Calculated properties

PBE gives NbC [P63/mmc] a mass per unit volume of 7.740 g/cm^3, a mean nearest-neighbour distance of 2.242 Å, an a of 3.118 Å, a lattice parameter c of 5.346 Å and a mean C-site bond distance (CN = 6) of 2.242 Å. When NbC (face-centred cubic, Fm-3m) is measured, the density is 7.82 g/cm³.